Calculated properties

1. hydroxylated α-Al2O3 (0001) facet with bridge-bonded OH at a surface concentration of 15.3/nm², adsorbed product of the step O-H* + AlMe2(OiPr) → O-AlMe(OiPr)* + CH4, 0.73 nm⁻² coverage: r²SCAN on r²SCAN+rVV10 geometries (remark: the product may have lower forms) shift of the vacuum level by the adsorbate (relative to the adsorbate-free surface) 0.51 eV
2. hydroxylated α-cristobalite SiO2(101) (single silanols, 4.9 OH/nm²), adsorbed product of the step O-Si(nPr)Cl2* + H2O → O-Si(nPr)Cl(OH)* + HCl (earlier: Si(nPr)Cl3 binds at O-H and loses Cl as HCl), 0.61 nm⁻² coverage: r²SCAN on r²SCAN+rVV10 geometries (remark: the product may have lower forms) shift of the vacuum level by the adsorbate (relative to the adsorbate-free surface) -0.07 eV
3. Si(100)-(2×1), with one OH and one H on each dimer, and every OH on the same side of the row, adsorbed product of the step O-H* + O-AlCl2* → (O)2AlCl* + HCl (earlier: AlCl3 monomer binds at O-H and loses Cl as HCl), coverage 0.85 per nm²: r²SCAN on r²SCAN+rVV10 geometries (remark: the product may have lower forms) shift of the vacuum level by the adsorbate (relative to the adsorbate-free surface) 0.34 eV
4. (-111)-oriented monoclinic HfO2 after surface hydroxylation (2.3 × 10¹⁴ terminal and 2.3 × 10¹⁴ bridging OH groups/cm²), reacted B2H6 (rearranged), 0.76 nm⁻² coverage: r²SCAN on r²SCAN+rVV10 geometries (remark: other products may be lower) shift of the vacuum level by the adsorbate (relative to the adsorbate-free surface) 0.19 eV